{"compound": "β-Si₃N₄", "system": "B-H pair (B_Si–Hᵢ), charge 0, C1 symmetry, local vibrational mode: the 2nd highest of 4, a bend or wag of H across its bond to N", "method": "DFT-r2SCAN", "share of the mode's kinetic energy (on the defect's H)": 0.66, "share of the mode's kinetic energy (on an N 1.01 Å from the defect's H)": 0.20, "share of the mode's kinetic energy (on the defect's B)": 0.04, "angle of the motion from the c axis (for the defect's H) [degrees]": 88}
{"compound": "SO₂ on Si(100)-(2×1) with each dimer atom capped by a single Cl", "system": "molecular adsorbate, areal density 0.85 nm⁻²", "method": "r²SCAN+rVV10", "remark": "at best metastable, as a reacted form is lower in r2SCAN+rVV10", "shortest nonbonded distance from adsorbate S to surface Cl [Å]": 3.56, "largest change in S-O bond length on adsorption [Å]": 0.001}
{"compound": "ZrO2", "space_group": "Pca21", "system": "Ni on Zr's site", "method": "DFT-r2SCAN", "local moment on the Ni atom (charge +1, in its PAW sphere) [μB]": 0.02, "local moment on the Ni atom (charge -1, in its PAW sphere) [μB]": 0.93, "local moment on the Ni atom (charge -2, in its PAW sphere) [μB]": 1.67}
{"compound": "underdense amorphous InGaZnO₄ of density 5.53 g/cm³", "system": "Zn atom (neighbours O at 1.92, 2.03 and 2.06 Å; H at 1.66 Å; nearest metal Ga at 2.94 Å; 1.66 Å from the defect) at an O vacancy holding one H (charge +1; as H on metal; the missing O was bonded to 1 Ga and 2 Zn; nearest metals Ga at 1.7 Å, Zn at 2.0 Å, Ga at 3.0 Å, Zn at 3.1 Å and Ga at 3.7 Å)", "method": "r²SCAN ΔSCF", "remark": "not checked against measurements; a learned potential made the glass; without the cell's charged background, about 0.2 eV higher per unit of positive charge", "core-level Zn 2p binding-energy shift (relative to its element's mean in the defect-free film) [eV]": 0.82}